Calculated properties

Compound & System & Theory & Remark & ΔG° at 25 °C [kJ/mol] \\
\hline
aqueous conversion of [Zr(H3SiO4)2(OH)3(H2O)]⁻ (distorted octahedral, singlet, ligand bound by 2 O, protonated at O ×6) to [Zr(H2SiO4)(H3SiO4)(OH)2(H2O)2]⁻ (octahedral, singlet, ligand bound by 2 O, protonated at O ×5) & balanced by liquid water; ligand, in any protonation state: silicate & LC-ωPBE-D3(BJ)/SMD//B3LYP-D4 with no outer waters & not checked against measurements & 19.1 \\
aqueous conversion of [Ca(C2O4)(OH)(H2O)6]⁻ (distorted dodecahedral, singlet, ligand bound by 1 carboxyl O) to [Ca(C2O4)(OH)(H2O)5]⁻ (capped trigonal prismatic, singlet, ligand bound by 1 carboxyl O) & balanced by liquid water; ligand, in any protonation state: oxalate & r2SCAN-D4/SMD//B3LYP-D4 with no outer waters & not checked against measurements & -0.5 \\
aqueous conversion of [RuO2(C6H6O7)(H2O)] (trigonal bipyramidal, triplet, ligand bound by 1 alcohol O and 1 carboxyl O, protonated at carboxyl O ×2) to [RuO(C6H6O7)(OH)2] (square pyramidal, singlet, ligand bound by 1 alcohol O and 1 carboxyl O, protonated at carboxyl O ×2) & balanced by liquid water; ligand, in any protonation state: citrate & ωB97M-V/SMD//B3LYP-D4 with 12 explicit outer waters and a learned potential's vibrations & not checked against measurements; unsure by about 10 kJ/mol & 15.0 \\
aqueous conversion of [In(C3H4N2)2(OH)(H2O)3]²⁺ (octahedral, singlet, ligand bound by 2 ring N, protonated at ring N ×2) to [In(C3H4N2)2(OH)(H2O)4]²⁺ (pentagonal bipyramidal, singlet, ligand bound by 2 ring N, protonated at ring N ×2) & balanced by liquid water; ligand, in any protonation state: pyrazole & r2SCAN-D4/SMD//B3LYP-D4 with no outer waters & not checked against measurements & 16.7 \\
aqueous conversion of [AsO2(C3H2O4)(OH)]²⁻ (tetrahedral, singlet, ligand bound by 1 carboxyl O) to [As(C3H2O4)(OH)5]²⁻ (octahedral, singlet, ligand bound by 1 carboxyl O) & balanced by liquid water; ligand, in any protonation state: malonate & ωB97M-V/SMD//B3LYP-D4 with no outer waters & not checked against measurements & 14.3 \\
aqueous conversion of [ReO2(C6H6O7)(OH)(H2O)] (distorted octahedral, singlet, ligand bound by 1 alcohol O and 1 carboxyl O, protonated at carboxyl O ×2) to [ReO3(C6H7O7)] (trigonal bipyramidal, singlet, ligand bound by 1 alcohol O and 1 carboxyl O, protonated at carboxyl O ×3) & balanced by liquid water; ligand, in any protonation state: citrate & ωB97M-V/SMD//B3LYP-D4 with no outer waters & not checked against measurements & -20.8 \\
aqueous conversion of [Y(C6H5O2)(H2O)6]²⁺ (dodecahedral, singlet, ligand bound by 1 phenolic O and 1 phenolic OH, protonated at coordinated phenolic O) to [Y(C6H5O2)(H2O)5]²⁺ (capped trigonal prismatic, singlet, ligand bound by 1 phenolic O and 1 phenolic OH, protonated at coordinated phenolic O) & balanced by liquid water; ligand, in any protonation state: catecholate & PBE0-D3(BJ)/SMD//B3LYP-D4 with no outer waters & not checked against measurements & 1.4 \\
aqueous conversion of [Hg(C2H4NO2)(OH)(H2O)] (distorted seesaw, singlet, ligand bound by 1 amine N and 1 carboxyl O) to [Hg(C2H4NO2)(OH)(H2O)2] (seesaw, singlet, ligand bound by 1 amine N) & balanced by liquid water; ligand, in any protonation state: glycinate & r2SCAN-D4/SMD//B3LYP-D4 with no outer waters & not checked against measurements & 18.0 \\